According to r²SCAN+rVV10, C2/m SrBi$_2$O$_4$(100) with a Pm-3m CsAu(110) overlayer has a work of separation of 0.416 J/m², a shortest distance across of 3.20 Å and an interface dipole of -0.0304 eV.
According to r²SCAN+rVV10 with HSE06 band edges, P63/mmc Tm(10-10) on I41/a BaMoO4(101) (remark: this method failed a lab check: a barrier's change between two metals on one substrate; 4f levels left out) has an electron barrier of 0.619 eV and a hole barrier of 4.91 eV.
According to r²SCAN+rVV10, monolayer CaFI stacked on monolayer ZrNBr has a binding energy of 11.2 meV/Å², a spacing of 3.67 Å and an interface dipole of 0.0353 eV.
According to r²SCAN+rVV10, P63/mmc Er(10-10) on Pnma Cr3C2(001) has a work of separation of 3.27 J/m², a shortest distance across of 2.50 Å and a contact potential of -1.25 eV.